Sc4RhPd2In in R-3m, #166, substitutional Li on the Pd site, 1 in 8
functional: r2SCAN
substitution energy: 1.5 eV

alpha-cristobalite GeO2 in P41212, Se substituting for O, 1 in 16
functional: PBEsol
substitution energy: 2.8 eV

BaYCuTe3 in Cmcm, #63, substitutional Sb on the Te site (6-fold site), 1 in 18
functional: PBEsol
remark: doubtful
substitution energy: 1.6 eV

TiPdGe in P31m, #157, substitutional vanadium on the Ti site, 1 in 9
functional: PBEsol
substitution energy: 1.2 eV

Ti4SnSiN2 in P-6m2, #187, substitutional B on the N site, 1 in 8
functional: r²SCAN-L
remark: doubtful: it includes the strain energy of another functional's geometry
substitution energy: 2.1 eV

TaIr2Cu in P4/mmm, #123, substitutional Hf on the Ta site, 1 in 8
functional: AM05
remark: doubtful: it includes the strain energy of another functional's geometry
substitution energy: -1.2 eV

K2InBiBr6 in R3, #146, substitutional Cd on the In site, 1 in 4
functional: optB88-vdW
remark: doubtful: it includes the strain energy of another functional's geometry
substitution energy: 0.6 eV

CaZnSbH in R3m, #160, substitutional S on the Sb site, 1 in 8
functional: optB88-vdW
remark: doubtful: it includes the strain energy of another functional's geometry
substitution energy: -0.6 eV

HfZr2TiO8 in C2/m, F substituting for O (next to 1 Hf and 2 Zr), 1 in 24
functional: r2SCAN
remark: doubtful
substitution energy: 0.5 eV

Pd3Ni3In14 in R3m, #160, substitutional Co on the Ni site, 1 in 6
functional: r2SCAN
substitution energy: 0.8 eV

AgGaTe2 in I-42d, #122, substitutional Au on the Ag site, 1 in 8
functional: HSE06
remark: doubtful: it includes the strain energy of another functional's geometry
substitution energy: 0.3 eV

Mo4GaTe4S4 in I-4m2, #119, substitutional Se on the S site, 1 in 8
functional: SevenNet-0 (machine-learned potential)
substitution energy: 0.3 eV